Pd9MnTi2 (P4/mmm), point defect B_{i}⁰, 48-atom cell, μi = μi(pure element); GGA-PBEsol; formation energy E_f: -0.3 eV
Ge5Si (P31m); GFN1-xTB (tight binding); Voigt–Reuss–Hill shear modulus: 33.47 GPa; E_Hill: 86.68 GPa; elastic stiffness constant C11: 120.7 GPa; elastic stiffness constant C12: 52.73 GPa; elastic stiffness constant C13: 38.43 GPa
AuAgN2O6 (P2); mBJ (remark: doubtful); me*: 2.92 m₀
HfAl6MgN8 (C2/m), point defect In_{Al} (site 1 of 3), sublattice concentration 1/12; r²SCAN (remark: doubtful); substitutional energy: 4.7 eV
ZnBa2O3 (C2/c), point defect Y_{Ba} (site 1 of 2), sublattice concentration 1/8; HSE (remark: doubtful); net magnetic moment of the simulation cell (spin only): 0.500 μ_B; largest single-site spin moment (m_max): 0.036 μ_B
Hf2TaWSi2 (Pmn21); GGA-PBEsol; near-Fermi-level density of states (DOS, window half-width ≈ 0.4 eV): 0.270 states/eV per atom
MoCoNi2Si5 (I-4m2), (100) surface, 7.5 Å film; r²SCAN; surface formation energy: 1.8 J m⁻²
Al2Ge2O7 (C2/c), (001) surface, 4.6 Å film; DFT-LDA; E_vac − E_VBM: 6.8 eV
Hg3Zn5S6Se2 (P3m1), Au substituting for Hg (site 3 of 3), 1 in 9; r²SCAN; substitutional energy: 0.7 eV
AlCdCuS3 (Cm), (010) slab, 5.7-Å-thick slab; HISS (remark: doubtful: it includes the strain energy of another functional's geometry); surface formation energy: 0.6 J m⁻²
SrGeSe3 (C2/m), (001) slab, 4.7-Å-thick slab; GGA-PBEsol; EA: 3.7 eV
tritin tetraoxide (P21/c), point defect Pb_{Sn} (3-fold site), sublattice concentration 1/12; PET-OMat-S (machine-learned potential) (remark: doubtful: it includes the strain energy of another functional's geometry); substitutional energy: 0.4 eV
Zn3Cu2Ca (P6/mmm), point defect Na_{Ca}, sublattice concentration 1/6; r²SCAN; cell parameter a: 5.198 angstrom; c-axis length: 4.101 angstrom; mean distance between the dopant and its 18 nearest neighbours: 3.195 angstrom; atomic volume change ΔΩ/Ω0: -0.323 %
Mg2TaPd9 (P4/mmm), neutral Pd vacancy (site 4 of 4), 24-atom cell, from the pure elements; GGA-PBEsol; formation energy E_f: 2.0 eV
Ga2Pt4Ca3 (C2/m); r²SCAN; ΔEf: -1.0 eV per atom
TiHf3N4 (Cmmm); mBEEF; near-Fermi-level density of states (DOS, window half-width ≈ 0.4 eV): 0.380 states/eV per atom